Calculated properties

We ran DFT (PBEsol) on K4AgAuSbAs (space group Cm) (+1.5% biaxial strain in the (001) plane, other dimensions held) and found that its harmonic mean of the directional hole effective masses is 1.333 m_0, its energy difference ΔE with respect to the unstrained lattice is 2.099 meV atom⁻¹ and its avg. in-plane stress (+ = tension) is 0.721 GPa.
We ran DFT (PBE) on Si3CO8 (space group C2) and found that its harmonic mean of the directional hole effective masses is 2.215 m_0, its G_Hill is 50.71 GPa, its Hill-averaged Young's modulus is 101.5 GPa, its ν_VRH is 0.001 and its aggregate compressional wave velocity VP is 6.330 km s⁻¹.
When PbZnS2 (space group P3m1) is calculated with DFT (PBEsol), the harmonic mean of the directional hole effective masses is 0.554 m_0.
We ran PBE+SOC on an isolated sheet of ordered W0.5Mo0.5Se2 (ε_biax = +0.5% in plane) and found that its harmonic mean of the directional hole effective masses is 0.463 m_0.
We ran r2SCAN+rVV10 on SnZrS3Se (space group No. 156) (biaxial ε∥ = -0.75%, (0001) plane) and found that its harmonic mean of the directional hole effective masses is 0.331 m_0.
When Zr3Sn3N8 (space group Imm2) is calculated with optB88-vdW, the harmonic mean of the directional hole effective masses is 0.725 m_0.
When Hg3Mg2SeTe4 (space group No. 44) is calculated with DFT (PBE), the harmonic mean of the directional hole effective masses is 0.130 m_0.
When Al2Ga3InN6 (space group No. 156) (+2.25% (0001) biaxial strain, out-of-plane dimension fixed) is calculated with PBE+D4, the harmonic mean of the directional hole effective masses is 0.665 m_0.
When Al3AgLi2O6 (space group No. 12) (biaxial ε∥ = -1.6%, (001) plane) is calculated with PBE+D3(BJ) (remark: doubtful), the harmonic mean of the directional hole effective masses is 3.593 m_0.
When BiGaO4 (space group No. 152) is calculated with DFT (r2SCAN) (remark: doubtful), the harmonic mean of the directional hole effective masses is 4.601 m_0.
When Y4N3F3 (space group No. 5) is calculated with DFT (PBE), the harmonic mean of the directional hole effective masses is 2.206 m_0.
We ran DFT (LDA) on demicheleite-(Br) (BiSBr) (space group Pnma) (+0.75% uniaxial strain along [010]) and found that its harmonic mean of the directional hole effective masses is 0.608 m_0, its energy difference ΔE with respect to the unstrained lattice is 0.218 meV atom⁻¹ and its uniaxial stress (+ tensile, − compressive) is 0.358 GPa.